Computed values

Q: What does PBEsol give for β-Sn?
A: The D(E) averaged from about 0.2 eV below to about 0.2 eV above EF is 0.463 states/eV per atom and the Fermi velocity averaged over the Fermi surface is 12.98 10⁵ m/s.

Task: estimate the r2SCAN result for VSnS3Se [P3m1] (+1.2% shear deformation between [11-20] and [1-100]).
Answer: D(E) averaged from about 0.2 eV below to about 0.2 eV above EF 0.231 states/eV per atom, degree of spin polarisation around EF 85.52 % and highest spin moment of any atom 1.341 μB

Q: What does SevenNet-l3i5 (machine-learned potential) give for MgVPCl [P4/mmm] (biaxially strained by -1.5% in the (001) plane) (remark: doubtful: it relaxed to a cell whose proportions differ from the given one's by over 8%)?
A: The strain-induced change in total energy is 3.171 meV atom⁻¹ and the average in-plane normal stress (+ tensile, − compressive) is -1.791 GPa.

Q: What does PBE+D3(BJ) give for TaAsCl [R3m] (under 1 GPa)?
A: The D(E) averaged from about 0.2 eV below to about 0.2 eV above EF is 0.463 states/eV per atom.

Task: estimate the PBEsol result for RuFe3Si4 [R3].
Answer: a-axis length 6.342 Å, c 7.791 Å, density 6.994 g/cc and avg. NN distance rNN 2.286 Å

Q: What does vdW-DF2 give for Se [Pmma]?
A: The D(E) averaged from about 0.2 eV below to about 0.2 eV above EF is 0.655 states/eV per atom.

Task: estimate the PBEsol result for cubic CsPbBr3 [Pm-3m].
Answer: enthalpy of formation -1.41 eV atom⁻¹

Task: estimate the PBEsol result for Hf2NbTi3C6 [C2/m] (remark: doubtful: it includes the strain energy of another functional's geometry).
Answer: enthalpy of formation -0.89 eV atom⁻¹

Q: What does PBE+D4 give for Al4TeSe2S [P3m1]?
A: The volume per atom is 25.2 Å3/atom.

Q: What does MACE-MPA-0 (machine-learned potential) give for Sr3CuFe2O6 [P4/mmm]?
A: The elastic stiffness constant C44 is 33.65 GPa.

Q: What does LDA give for In2Ga2Se3Te [P3m1] (+1.5% biaxial strain in the (0001) plane, other dimensions held)?
A: The strain-induced change in total energy is 3.405 meV atom⁻¹ and the average in-plane normal stress (+ tensile, − compressive) is 1.291 GPa.

Q: What does HSE06@PBE give for LiInBr2 [P4/mmm]?
A: The calculated direct gap Eg,dir is 2.141 eV.

Task: estimate the PBEsol result for RbOs2S6 [Fd-3m] (remark: doubtful: it includes the strain energy of another functional's geometry).
Answer: enthalpy of formation -0.12 eV atom⁻¹

Task: estimate the HSE03 result for In2GaAlSe6 [P-6m2] (remark: doubtful: the step to a band edge, which was taken from another method's bands, may not hold here).
Answer: calculated VBM–CBM gap 0.00 eV

Q: What does PET-MAD-S 1.6 (machine-learned potential) give for KNi2Se2 [I4/mmm] (biaxially strained by -2% in the (001) plane)?
A: The strain-induced change in total energy is 1.831 meV atom⁻¹ and the average in-plane normal stress (+ tensile, − compressive) is -0.776 GPa.

Task: estimate the GFN1-xTB (tight binding) result for wurtzite BeTe [P63mc] (biaxially strained by -1.5% in the (0001) plane).
Answer: strain-induced change in total energy 6.603 meV atom⁻¹ and average in-plane normal stress (+ tensile, − compressive) -3.378 GPa